Simulation summary

crystal  space group  functional  result
Cs3YU2Se6  C2/m  r²SCAN+rVV10  Cs 5p electron count per atom (filled states) 6.0; DOS-weighted average of E − E_VBM over occupied Cs 5p states -10.09 eV; Y 4d electron count per atom (filled states) 1.7; U 6d electron count per atom (filled states) 2.0; U 5f electron count per atom (filled states) 3.2; DOS-weighted average of E − E_VBM over occupied U 5f states -0.25 eV
HfMn3Rh4  Im-3m  r²SCAN  Hf 5d electron count per atom (filled states) 2.9; EF-referenced center of mass of the occupied Hf 5d partial DOS -3.25 eV; Mn 3d electron count per atom (filled states) 5.5; EF-referenced center of mass of the occupied Mn 3d partial DOS -2.62 eV; Rh 4d electron count per atom (filled states) 8.4; EF-referenced center of mass of the occupied Rh 4d partial DOS -2.58 eV
Sr2LaPd4Ge4  Immm  r²SCAN  Ge 4s electron count per atom (filled states) 1.5; EF-referenced center of mass of the occupied Ge 4s partial DOS -8.74 eV; Ge 4p electron count per atom (filled states) 3.1; EF-referenced center of mass of the occupied Ge 4p partial DOS -2.74 eV
IrInGe  Pnma  r²SCAN  Ge 4s electron count per atom (filled states) 1.4; EF-referenced center of mass of the occupied Ge 4s partial DOS -9.35 eV; Ge 4p electron count per atom (filled states) 2.6; EF-referenced center of mass of the occupied Ge 4p partial DOS -4.64 eV
Sc2AlB6  Pbam  r²SCAN  Sc 3d electron count per atom (filled states) 1.9; EF-referenced center of mass of the occupied Sc 3d partial DOS -3.29 eV; Al 3p electron count per atom (filled states) 1.6; EF-referenced center of mass of the occupied Al 3p partial DOS -6.87 eV; B 2p electron count per atom (filled states) 2.6; EF-referenced center of mass of the occupied B 2p partial DOS -4.67 eV
Zr4Ga2Al9Si  Pmmm  r²SCAN  Zr 4d electron count per atom (filled states) 3.5; EF-referenced center of mass of the occupied Zr 4d partial DOS -2.60 eV; Ga 4s electron count per atom (filled states) 1.1; EF-referenced center of mass of the occupied Ga 4s partial DOS -6.58 eV; Ga 4p electron count per atom (filled states) 2.0; EF-referenced center of mass of the occupied Ga 4p partial DOS -4.01 eV
C6H4F8N2P4  P-1  r²SCAN+rVV10  C 2p electron count per atom (filled states) 2.8; DOS-weighted average of E − E_VBM over occupied C 2p states -4.22 eV; H 1s electron count per atom (filled states) 0.7; DOS-weighted average of E − E_VBM over occupied H 1s states -5.30 eV; P 3p electron count per atom (filled states) 1.7; DOS-weighted average of E − E_VBM over occupied P 3p states -4.05 eV
C20H20N2O8  P-1  r²SCAN+rVV10  C 2p electron count per atom (filled states) 2.7; DOS-weighted average of E − E_VBM over occupied C 2p states -4.68 eV; H 1s electron count per atom (filled states) 0.6; DOS-weighted average of E − E_VBM over occupied H 1s states -5.61 eV; O 2p electron count per atom (filled states) 4.7; DOS-weighted average of E − E_VBM over occupied O 2p states -2.67 eV